Calculated properties

- non-crystalline InGaZnO4, Ga atom (bonded to 4 O; 2.49 Å from the defect) at an O vacancy (charge +2; the missing O was bonded to 1 In, 1 Ga and 2 Zn; nearest metals Zn at 2.2 Å, Zn at 2.4 Å, Ga at 2.5 Å, In at 2.6 Å and Ga at 3.5 Å): HSE06 on r2SCAN geometries (remark: such values missed their lab check; a learned potential made the glass; the sign means little, as η is near 1) nuclear quadrupole coupling constant C_Q of ⁷¹Ga -17.6 MHz
- α-cristobalite SiO2(101) with 4.9 single silanols per nm², reaction O-Cu(dmap)* + H2 → O-CuH* + Hdmap (co-reactant's ligand exchange; following O-H* + Cu(dmap)2 → O-Cu(dmap)* + Hdmap; the grafted Cu is bonded to one O and one OH of the surface; dmap = 1-dimethylamino-2-propoxo), 1.63 nm² cell: rev-vdW-DF2//r2SCAN+rVV10 (remark: not checked against measurements; the reference surface relaxed to a lower form) precursor-state adsorption energy before reaction (negative = bound) -0.05 eV, net reaction energy including product desorption, from separated reactants to separated products 1.81 eV, reaction energy excluding product desorption (separated reactants to adsorbed products) 0.35 eV, energy of desorption of the gaseous product 1.46 eV
- B2Hf (P6/mmm, no. 191), vacancy-mediated migration of niobium, substitutional on the Hf site, paired with V_Hf: r²SCAN (remark: not checked against measurements; may not be converged with the cell's size) binding energy of the solute–vacancy pair (positive values mean binding) 0.31 eV
- diamond-cubic Ge, substitutional tantalum atom (Ta_Ge), at the measured lattice, charge -1, spin 1, about Td symmetry, nucleus: Ta with 4 Ge at 2.52 Å, part of the defect and with the most spin: DD-PBE0 on HSE06 geometries (remark: transition-metal guests' couplings missed their lab check; much of the isotropic part may be the PAW potential's error; the PAW potential made test molecules' isotropic parts too large; the orbital term is left out, and may be large; the isotropic part lacks core polarization) ¹⁸¹Ta isotropic hyperfine constant a -121 MHz